Simulation summary

At the GGA-PBEsol level, O3SnZn in R32, #155 shows a formation energy of -1.61 eV per atom.
According to r2SCAN+D3(BJ), AgGeNaS3 in P21, #4 (remark: doubtful: it includes the strain energy of another functional's geometry) has a formation energy of -0.68 eV per atom.
At the vdW-DF-C09 level, HfMoSe4 in P-3m1, #164 (remark: doubtful: it includes the strain energy of another functional's geometry) shows a formation energy of -0.87 eV per atom.
At the GGA-PBEsol level, Al2PtZr in Pmma, #51 shows a formation energy of -0.76 eV per atom.
At the SevenNet-l3i5 (machine-learned potential) level, CCa4I4 in I4/mmm, #139 shows a formation energy of -1.02 eV per atom.
At the GGA-PBE level, InLiTe2 in R3m, #160 shows a formation energy of -0.58 eV per atom.
At the GGA-PBEsol level, AlBi2O6Ti in Fm-3m, #225 shows a formation energy of -2.12 eV per atom.
At the MACE-MPA-0 (machine-learned potential) level, AlCr4CuS8 in F-43m, #216 shows a formation energy of -0.75 eV per atom.
At the PET-OMAD-S+D3(BJ) (machine-learned potential) level, MgSc2Si2 in P4mm shows a formation energy of 0.01 eV per atom.
At the DFT-LDA level, ordered Sn0.2Si0.8C in P3m1, #156 (remark: doubtful: it includes the strain energy of another functional's geometry) shows a formation energy of 0.05 eV per atom.
At the r2SCAN+SOC level, HfN3NbZr in P3m1, #156 shows a formation energy of -1.65 eV per atom.
At the r2SCAN+SOC level, Al6IrRh in P-6m2, #187 (remark: doubtful: it includes the strain energy of another functional's geometry) shows a formation energy of -0.56 eV per atom.